DFT results

At the rMGGAC level, Ir2Mo (P6/mmm) (on the lattice of MoNi2) (remark: doubtful) shows an average band velocity magnitude at E_F of 6.764 10⁵ m/s.
According to DFT (r2SCAN), MoZr2Cd (P4/mmm) (remark: doubtful) has an average band velocity magnitude at E_F of 3.649 10⁵ m/s.
At the hybrid DFT (HSE06) level, MgInSnPb (P4mm) (remark: doubtful) shows an average band velocity magnitude at E_F of 12.82 10⁵ m/s.
According to LAK, SnPdAg2 (P3m1) (remark: doubtful) has an average band velocity magnitude at E_F of 8.529 10⁵ m/s.
At the DFT (r2SCAN) level, indium bismuthide (InBi) (P4/mmm) (at 1 GPa) (remark: doubtful) shows an average band velocity magnitude at E_F of 8.977 10⁵ m/s.
According to DFT (r2SCAN), B11 AgTi (P4/nmm) (+1.6% uniaxial strain along [110], other dimensions held) (remark: doubtful) has an average band velocity magnitude at E_F of 4.213 10⁵ m/s.
According to r2SCAN+SOC, Al2CaSb (P4/mmm) (remark: doubtful) has an average band velocity magnitude at E_F of 7.511 10⁵ m/s.
According to DFT (r2SCAN), Ag2NiAu (P4/mmm) (at 6 GPa) has an average band velocity magnitude at E_F of 5.200 10⁵ m/s.
According to vdW-DF2, Ni2BaSi (R3m) (remark: doubtful) has an average band velocity magnitude at E_F of 3.327 10⁵ m/s.
At the EV93 level, Pb2TeSe (P4/mmm) (remark: doubtful) shows an average band velocity magnitude at E_F of 3.548 10⁵ m/s.
At the MVS level, Ga3Mg (Pm-3m) (remark: doubtful) shows an average band velocity magnitude at E_F of 13.11 10⁵ m/s.
According to DFT (r2SCAN), AlZnBa2 (Imm2) has an average band velocity magnitude at E_F of 3.871 10⁵ m/s.
According to DFT (LDA), FeSc2Mg (P4/mmm) (remark: doubtful) has an average band velocity magnitude at E_F of 3.475 10⁵ m/s.
According to MS-B86bl, NaCl-type cadmium selenide (+1.8% shear strain between [110] and [001]) has an average band velocity magnitude at E_F of 3.553 10⁵ m/s, an energy difference ΔE with respect to the unstrained lattice of 0.638 meV per atom and a shear stress of 0.497 GPa.
At the N12 level, iron monosilicide (FeSi) (Pm-3m) (-1.5% uniaxial strain along [001], other dimensions held) (remark: doubtful) shows an average band velocity magnitude at E_F of 1.760 10⁵ m/s.
According to optB88-vdW, B19 WIr (Pmma) (+2.4% uniaxial strain along [001]) (remark: doubtful) has an average band velocity magnitude at E_F of 5.231 10⁵ m/s.
According to MS1, AlAuPt2 (P4/mmm) (remark: doubtful) has an average band velocity magnitude at E_F of 9.885 10⁵ m/s.
According to MS1, ZrPo (P63/mmc) (+1.5% uniaxial strain along [1-100]) (remark: doubtful) has an average band velocity magnitude at E_F of 3.741 10⁵ m/s.
At the r2SCAN-L level, Ni3Pu (Pm-3m) shows an average band velocity magnitude at E_F of 0.989 10⁵ m/s.
According to DFT (r2SCAN), ordered Mg0.5Zn0.5In (R-3m) (on the lattice of AgZnIn2) (remark: doubtful) has an average band velocity magnitude at E_F of 12.39 10⁵ m/s.
At the HISS level, InTi3 (P4/mmm) (remark: doubtful) shows an average band velocity magnitude at E_F of 4.466 10⁵ m/s.
At the DFT (r2SCAN) level, BaZrPI (R3m) shows an average band velocity magnitude at E_F of 1.660 10⁵ m/s.
According to DFT-PBEsol, lithium peroxide (LiO) (P63/mmc) (started as wurtzite) (remark: doubtful) has an average band velocity magnitude at E_F of 1.811 10⁵ m/s.
At the DFT-PBEsol level, SnTi3 (Pm-3m) (remark: doubtful) shows an average band velocity magnitude at E_F of 1.917 10⁵ m/s.